Calculated properties

1. CoAl [Pm-3m], under a constant hydrostatic pressure of 4 GPa, in tension along [111], other stresses relaxed, stress and strain counted from the hydrostatic state: PBEsol true tensile stress (at 30% tensile strain) 31.7 GPa, true tensile stress (at 32.5% tensile strain) 31.1 GPa
2. ZrSi2 [Cmcm, #63], C49 structure, axes c < a < b, in tension along [100], other stresses relaxed: r²SCAN (remark: past the first instability in r2SCAN) true tensile stress (at 10% tensile strain) 16.5 GPa, true tensile stress (at 12.5% tensile strain) 19.3 GPa, true tensile stress (at 15% tensile strain) 21.5 GPa, true tensile stress (at 17.5% tensile strain) 23.2 GPa, true tensile stress (at 20% tensile strain) 24.4 GPa, true tensile stress (at 22.5% tensile strain) 25.0 GPa
3. AlP [F-43m], in tension along [100], other stresses relaxed: r²SCAN true tensile stress (at 1% tensile strain) 0.96 GPa, true tensile stress (at 2.5% tensile strain) 2.48 GPa, true tensile stress (at 5% tensile strain) 5.18 GPa, true tensile stress (at 7.5% tensile strain) 8.08 GPa, true tensile stress (at 10% tensile strain) 11.1 GPa, true tensile stress (at 12.5% tensile strain) 14.2 GPa
4. VC [Fm-3m, #225], [111] tensile deformation with full transverse and shear relaxation: PBEsol (remark: past the first instability in r2SCAN) true tensile stress (at 40% tensile strain) 78.3 GPa
5. TiN [Fm-3m, #225], ordered alloy with Co on 1 of 8 Ti sites, neutral Ti7CoN8 cell of symmetry Fm-3m, in tension along [100], other stresses relaxed: RPBE true tensile stress (at 1% tensile strain) 4.06 GPa, true tensile stress (at 2.5% tensile strain) 9.35 GPa, true tensile stress (at 5% tensile strain) 16.3 GPa, true tensile stress (at 7.5% tensile strain) 21.3 GPa, true tensile stress (at 10% tensile strain) 24.3 GPa, true tensile stress (at 12.5% tensile strain) 25.8 GPa
6. BaF2 [Fm-3m, #225], fluorite structure, uniaxial tension along [111], all other stress components relaxed: RPBE true tensile stress (at 1% tensile strain) 0.50 GPa, true tensile stress (at 2.5% tensile strain) 1.18 GPa, true tensile stress (at 5% tensile strain) 2.12 GPa, true tensile stress (at 7.5% tensile strain) 2.77 GPa, true tensile stress (at 10% tensile strain) 3.13 GPa, true tensile stress (at 11.2% tensile strain) 3.22 GPa
7. BeTe [F-43m, #216], [110] tensile deformation with full transverse and shear relaxation: RPBE true tensile stress (at 1% tensile strain) 0.95 GPa, true tensile stress (at 2.5% tensile strain) 2.26 GPa, true tensile stress (at 5% tensile strain) 4.22 GPa, true tensile stress (at 7.5% tensile strain) 5.86 GPa, true tensile stress (at 10% tensile strain) 7.24 GPa, true tensile stress (at 12.5% tensile strain) 8.34 GPa
8. Ru [Fm-3m], under a constant hydrostatic pressure of 4 GPa, in tension along [100], other stresses relaxed, stress and strain counted from the hydrostatic state: PBEsol (remark: past the first instability in r2SCAN) true tensile stress (at 22.5% tensile strain) 54.2 GPa, true tensile stress (at 25% tensile strain) 54.2 GPa, true tensile stress (at 27.5% tensile strain) 54.1 GPa, true tensile stress (at 30% tensile strain) 53.8 GPa, true tensile stress (at 32.5% tensile strain) 52.3 GPa
9. CoFe [Pm-3m, #221], [100] tensile deformation with full transverse and shear relaxation: RPBE true tensile stress (at 1% tensile strain) 1.44 GPa, true tensile stress (at 2.5% tensile strain) 3.49 GPa, true tensile stress (at 5% tensile strain) 6.45 GPa, true tensile stress (at 7.5% tensile strain) 8.90 GPa, true tensile stress (at 10% tensile strain) 10.7 GPa, true tensile stress (at 12.5% tensile strain) 11.9 GPa
10. TaSi2 [P6_222, #180], C40 structure, uniaxial tension along [0001], all other stress components relaxed: r²SCAN true tensile stress (at 15% tensile strain) 35.9 GPa
11. SnS2 [P-3m1], 1T polytype, in tension along [0001], other stresses relaxed: rev-vdW-DF2 true tensile stress (at 1% tensile strain) 0.24 GPa, true tensile stress (at 2.5% tensile strain) 0.55 GPa, true tensile stress (at 5% tensile strain) 0.90 GPa, true tensile stress (at 7.5% tensile strain) 1.16 GPa, true tensile stress (at 8.8% tensile strain) 1.24 GPa, true tensile stress (at 10% tensile strain) 1.27 GPa
12. Ag [Fm-3m, #225], [211] tensile deformation with full transverse and shear relaxation: r²SCAN true tensile stress (at 1% tensile strain) 0.75 GPa, true tensile stress (at 2.5% tensile strain) 1.87 GPa, true tensile stress (at 5% tensile strain) 3.59 GPa, true tensile stress (at 7.5% tensile strain) 4.91 GPa